Simulation summary

compound & space group & case & method & remark & result \\
\hline
alpha-aluminium oxide & - & Cr-for-Al substitution (Cr_Al), total magnetic moment 1 μB for q = +2 and 2 μB for q = +1 & HSE06 & - & transition level above valence band (+2/+1) 0.22 eV; transition level below conduction band (+2/+1) 7.90 eV \\
monoclinic zirconium oxide & - & H-for-O substitution (H_O), at the 4e position, surrounded by 3 zirconium and 1 oxygen atoms averaging 2.21 Å away & HSE06 & a charge may not be stable; the host's gap may be too narrow; this method missed its lab check & transition level above valence band (+1/0) 4.91 eV; transition level below conduction band (+1/0) 0.36 eV; transition level above valence band (0/-1) 5.13 eV; transition level below conduction band (0/-1) 0.13 eV \\
zinc-blende GaP & F-43m & interstitial O & DD-RSH-CAM & a charge may not be stable; a lower state may be missing; this method missed its lab check & transition level above valence band (0/-2) 2.09 eV; transition level below conduction band (0/-2) 0.23 eV \\
In4AsP3 & P-43m & Ge on P's site, an ordered alloy & r²SCAN+rVV10 with HSE06 band edges & not converged with the cell's size; this method missed its lab check & transition level above valence band (0/-1) 0.21 eV; transition level below conduction band (0/-1) 0.93 eV \\
one extra In atom in amorphous SiC:H containing 42% H & - & average of the lowest-energy sites of the cells & r²SCAN+rVV10 on r²SCAN geometries & not checked against measurements; the glass is a bond-switching model & transition level above valence band (+1/0) 1.51 eV \\
zinc-blende indium monophosphide & - & P vacancy defect (Vac_P), total magnetic moment 1 μB for q = +2 and 0 μB for q = +1 & HSE06 & one charge is never the lowest (negative U) & transition level above valence band (+2/+1) 0.10 eV; transition level below conduction band (+2/+1) 1.25 eV \\
elemental silicon-I & - & B-C pair (B_Si–C_i), ground-state configuration in each charge state & DD-r²SCAN & one charge would lose its carrier to a band & transition level above valence band (+1/0) -0.01 eV; pressure coefficient of the transition level's height above the valence band (+1/0) 10 meV/GPa; pressure coefficient of the transition level's depth below the conduction band (+1/0) -27 meV/GPa \\
tin atom replacing sulfur in a free-standing 2H-MoS2 monolayer & - & - & HSE06 & such values missed their lab check & transition level above valence band (0/-1) 1.62 eV; transition level below conduction band (0/-1) 0.60 eV; transition level relative to the vacuum level (0/-1) -4.76 eV; transition level above valence band (-1/-2) 2.55 eV; transition level below conduction band (-1/-2) -0.32 eV; transition level relative to the vacuum level (-1/-2) -3.83 eV \\
α-quartz silicon(IV) oxide & - & As-vacancy pair (As_Si–Vac_O), M_tot = 1 μ_B at q = +2, M_tot = 0 μ_B at q = +1, metastable state at q = +2 & HISS & this method missed its lab check & transition level above valence band (+2/+1) 1.03 eV; transition level below conduction band (+2/+1) 7.94 eV \\
wurtzite InN & P63mc & interstitial C & HSE06 + a hydrogenic model with r²SCAN's band mass & an unsure finite-size correction; a lower state may be missing; this method missed its lab check & transition level above valence band (+1/0) 0.68 eV; transition level below conduction band (+1/0) 0.00 eV \\
bixbyite In2O3 & Ia-3 & interstitial Co & HSE06 & a lower state may be missing; less sure for a partly filled d or f shell; the host's gap may be too narrow; this method missed its lab check & transition level above valence band (+3/+2) 0.58 eV; transition level below conduction band (+3/+2) 2.02 eV \\
cubic yttrium(III) oxide & Ia-3, cubic & C-for-Y substitution (C_Y), at the 24d position, 6 × O at ⟨d⟩ = 2.28 Å & r²SCAN with HSE06 band edges & a charge may not be stable; the host's gap may be too narrow; this method missed its lab check & transition level above valence band (-1/-2) 5.03 eV; transition level below conduction band (-1/-2) 0.62 eV \\
an extra Ge atom in amorphous SiO2 & - & mean over cells' lowest sites & HSE06 on r²SCAN geometries & not checked against measurements; a learned potential made the glass & transition level above valence band (+2/+1) 3.15 eV; transition level above valence band (+1/0) 3.78 eV \\
rhombohedral lanthanum aluminum oxide & - & Mg-for-Al substitution (Mg_Al), ground-state configuration in each charge state & DD-r²SCAN & not checked against measurements & transition level above valence band (+1/0) 0.62 eV \\
1T-hafnium(IV) sulfide & - & La-for-Hf substitution (La_Hf) & r²SCAN+rVV10 with HSE06 band edges & not converged with the cell's size; a charge may not be stable; less sure for a partly filled d or f shell; this method missed its lab check & transition level above valence band (+3/-1) 0.12 eV; transition level below conduction band (+3/-1) 1.73 eV \\
4H-carborundum & - & B-vacancy pair (B_Si–Vac_C), C at the h site, Si at the k site, total moment 0 μB for q = +1 and 1 μB for q = 0, metastable geometry for q = +1 & r²SCAN & this method missed its lab check & transition level above valence band (+1/0) 1.69 eV; transition level below conduction band (+1/0) 0.92 eV \\
HfSiO4 (hafnium(IV) silicate) & I4_1/amd, tetragonal & Cl-for-O substitution (Cl_O) & DD-RSH-CAM & this method missed its lab check & transition level above valence band (+1/-1) 6.29 eV; transition level below conduction band (+1/-1) 2.57 eV \\
CuAu-ordered GaAlAs2 & P-4m2, tetragonal & Rh-for-Ga substitution (Rh_Ga), alloy with ordered site occupancies & DD-RSH-CAM & less sure for a partly filled d or f shell & transition level above valence band (+1/0) 0.43 eV; transition level below conduction band (+1/0) 1.61 eV; transition level above valence band (0/-1) 0.75 eV; transition level below conduction band (0/-1) 1.29 eV \\
Si2ON2 (disilicon dinitride oxide) & Cmc2_1, orthorhombic & Re-for-Si substitution (Re_Si) & DD-RSH-CAM & spin-orbit coupling matters here, and is left out; less sure for a partly filled d or f shell; the host's gap may be too wide & transition level above valence band (+2/+1) 1.50 eV; transition level below conduction band (+2/+1) 6.61 eV; transition level above valence band (+1/0) 3.59 eV; transition level below conduction band (+1/0) 4.52 eV; transition level above valence band (0/-1) 5.44 eV; transition level below conduction band (0/-1) 2.67 eV \\
hydrogen atom replacing sulfur in a free-standing 2H-WS2 monolayer & - & - & rev-vdW-DF2 & such values missed their lab check & transition level above valence band (+1/0) 0.50 eV; transition level below conduction band (+1/0) 1.36 eV; transition level relative to the vacuum level (+1/0) -5.43 eV; transition level above valence band (0/-1) 1.63 eV; transition level below conduction band (0/-1) 0.23 eV; transition level relative to the vacuum level (0/-1) -4.30 eV \\
cubic boron monoarsenide & - & W interstitial defect (W_i) & r²SCAN with HSE06 band edges & a lower state may be missing; spin-orbit coupling matters here, and is left out; less sure for a partly filled d or f shell & transition level above valence band (+1/0) 0.70 eV; transition level below conduction band (+1/0) 1.13 eV \\
an adatom of Sb on free-standing monolayer 1T-ZrSe2 & - & - & r²SCAN+rVV10 + spin-orbit coupling & depends on the cell's size; such values missed their lab check & transition level above valence band (0/-1) 0.76 eV; transition level below conduction band (0/-1) -0.07 eV; transition level relative to the vacuum level (0/-1) -5.08 eV \\
single Ru impurity atom in a borosilicate glass of composition four B to 15 Si & - & average of the lowest-energy sites of the cells & DD-PBE0 on r²SCAN geometries & not checked against measurements; the glass is a bond-switching model & transition level above valence band (+3/+2) 1.01 eV; transition level above valence band (+2/+1) 3.80 eV; transition level above valence band (+1/0) 7.00 eV; transition level above valence band (0/-1) 7.63 eV \\
baddeleyite-type hafnium dioxide & - & F interstitial defect (F_i), M_tot = 1 μ_B at q = 0, M_tot = 0 μ_B at q = -1, metastable state at q = -1 & HISS & this method missed its lab check & transition level above valence band (0/-1) 2.24 eV; transition level below conduction band (0/-1) 4.34 eV \\
InGaZnO4 (indium gallium zinc oxide) & P2/m, monoclinic & Li-vacancy pair (Li_Zn–Vac_O), ordered cation sublattice, most stable configuration taken separately for each charge state & DD-r²SCAN & not checked against measurements & transition level above valence band (+1/-1) 3.45 eV; pressure coefficient of the transition level's height above the valence band (+1/-1) -9 meV/GPa; pressure coefficient of the transition level's depth below the conduction band (+1/-1) 32 meV/GPa \\
β-trisilicon tetranitride & P6_3/m, hexagonal & Mg-for-Si substitution (Mg_Si), total magnetic moment 2 μB for q = 0 and 1 μB for q = -1 & HISS & this method missed its lab check & transition level above valence band (0/-1) 0.98 eV; transition level below conduction band (0/-1) 5.64 eV \\
interstitial O in amorphous In-Ga-Zn oxide (In:Ga:Zn = 5:1:3) & - & at a site where it rests at charge 0 as a peroxide ion, with O bonded to In at 2.17 Å, In at 2.21 Å, and O bonded to Zn at 2.00 Å, Zn at 2.07 Å, Zn at 2.19 Å & r²SCAN & a learned potential made the glass; not checked against measurements, and a related check on crystals missed; one site in one model & transition level above valence band (0/-2) 0.29 eV \\
nitrogen atom replacing tellurium in a free-standing 2H-MoTe2 monolayer & - & - & rev-vdW-DF2 & such values missed their lab check & transition level above valence band (+1/0) -0.11 eV; transition level below conduction band (+1/0) 1.22 eV; transition level relative to the vacuum level (+1/0) -5.19 eV; transition level above valence band (0/-1) 0.56 eV; transition level below conduction band (0/-1) 0.55 eV; transition level relative to the vacuum level (0/-1) -4.52 eV \\
indium aluminum arsenide In3AlAs4 & P-43m, cubic & Ge-for-Al substitution (Ge_Al), alloy with ordered site occupancies & HSE06 + a hydrogenic model with r²SCAN's band mass & spin-orbit coupling matters here, and is left out; this method missed its lab check & transition level above valence band (+1/0) 1.04 eV; transition level below conduction band (+1/0) 0.00 eV \\
α-SnO & P4/nmm & interstitial Au & HSE06 + a hydrogenic model with r²SCAN's band mass & an unsure finite-size correction; a lower state may be missing; spin-orbit coupling matters here, and is left out; less sure for a partly filled d or f shell; this method missed its lab check & transition level above valence band (+1/0) 0.33 eV; transition level below conduction band (+1/0) 0.01 eV \\
tetragonal PbTiO3 & P4mm & Cl on O's site, on the 1b site with 1 Ti neighbours at a mean 1.76 Å & r²SCAN with HSE06 band edges + a polaron self-interaction correction & the host's gap is unsure; this method missed its lab check & transition level above valence band (+1/0) 2.58 eV; transition level below conduction band (+1/0) 0.48 eV \\
single-atom Al adsorbate on free-standing penta-PdSe2 monolayer & - & - & r²SCAN+rVV10 & such values missed their lab check & transition level above valence band (+1/0) 0.47 eV; transition level below conduction band (+1/0) 1.14 eV; transition level relative to the vacuum level (+1/0) -5.14 eV; transition level above valence band (0/-1) 1.10 eV; transition level below conduction band (0/-1) 0.51 eV; transition level relative to the vacuum level (0/-1) -4.51 eV \\